Formula	Space group	Theory	Result
rhombohedral Mg3Li2Ge2Te6	R-3m	r²SCAN+rVV10	lowest optical vibration at Γ 29 cm⁻¹; highest vibration at Γ, with the longitudinal shift 351 cm⁻¹; mean frequency of the polar vibrations 45 cm⁻¹
triclinic Nb2Cu3O8	P-1	r²SCAN+U	lowest optical vibration at Γ 106 cm⁻¹
trigonal V3Nb6O11	P-3m1	r²SCAN+U	lowest optical vibration at Γ 146 cm⁻¹
orthorhombic Bi4Sb2O9	Aem2	r²SCAN+rVV10	lowest optical vibration at Γ -29 cm⁻¹; highest vibration at Γ, with the longitudinal shift 704 cm⁻¹
trigonal NiTa2O6 (nickel tantalate)	P321	r²SCAN+U	lowest optical vibration at Γ 37 cm⁻¹
triclinic Ti3Mn4Ge5O20	P-1	r²SCAN+U	lowest optical vibration at Γ 102 cm⁻¹
monoclinic V5MnO12	Pm	r²SCAN+U	lowest optical vibration at Γ 90 cm⁻¹
monoclinic Nb2TiCoO8	C2	r²SCAN+U	lowest optical vibration at Γ 79 cm⁻¹
triclinic Ta4TlLi4Cs7O16	P1	r²SCANh	lowest optical vibration at Γ 19 cm⁻¹; highest vibration at Γ, with the longitudinal shift 886 cm⁻¹
LiCuSi	Pnma	r²SCAN	lowest optical vibration at Γ 90 cm⁻¹; highest vibration at Γ, without the longitudinal shift 403 cm⁻¹
monoclinic Mg3K2Te4	Pm	r²SCAN+rVV10	lowest optical vibration at Γ 40 cm⁻¹; highest vibration at Γ, with the longitudinal shift 314 cm⁻¹; mean frequency of the polar vibrations 84 cm⁻¹
orthorhombic Ta2TiCoO8	Immm	r²SCAN+U	lowest optical vibration at Γ -34 cm⁻¹
Sr3P2	I-42d	r²SCAN+rVV10	lowest optical vibration at Γ 46 cm⁻¹; highest vibration at Γ, with the longitudinal shift 286 cm⁻¹; mean frequency of the polar vibrations 131 cm⁻¹
rhombohedral Ti4Co3CaO12	R3	r²SCAN+U	lowest optical vibration at Γ 81 cm⁻¹
orthorhombic InSi2P	Pmm2	r²SCAN+rVV10	lowest optical vibration at Γ 57 cm⁻¹; highest vibration at Γ, with the longitudinal shift 493 cm⁻¹; polar coupling factor 1/ε∞ − 1/ε0 0.0106
triclinic W2Mn2Ca3O12	P1	r²SCAN+U	lowest optical vibration at Γ 91 cm⁻¹
monoclinic TiCu2Gd2Sm2O10	P2_1/c	r²SCAN+U	lowest optical vibration at Γ -94 cm⁻¹
trigonal Os2CaO6	P-31m	r²SCAN	lowest optical vibration at Γ 131 cm⁻¹
monoclinic BiAsO3	P2_1/c	r²SCAN+D4	lowest optical vibration at Γ 42 cm⁻¹; highest vibration at Γ, with the longitudinal shift 752 cm⁻¹; static permittivity across the layers 21.29
Si17C18	Cm	r²SCAN	lowest optical vibration at Γ 131 cm⁻¹; highest vibration at Γ, with the longitudinal shift 982 cm⁻¹
hexagonal NH4Ga3F9	P6_3mc	r²SCAN	lowest optical vibration at Γ -127 cm⁻¹; highest vibration at Γ, without the longitudinal shift 3533 cm⁻¹
orthorhombic KFeO2 (potassium ferrite)	Pna2_1	r²SCAN+U	lowest optical vibration at Γ 64 cm⁻¹
monoclinic MnCu2Gd2La2O10	P2_1/c	r²SCAN+U	lowest optical vibration at Γ 43 cm⁻¹
tetragonal LiI (lithium iodide)	I4/mmm	r²SCAN+D4	lowest optical vibration at Γ 12 cm⁻¹; highest vibration at Γ, with the longitudinal shift 414 cm⁻¹; least principal static permittivity 10.38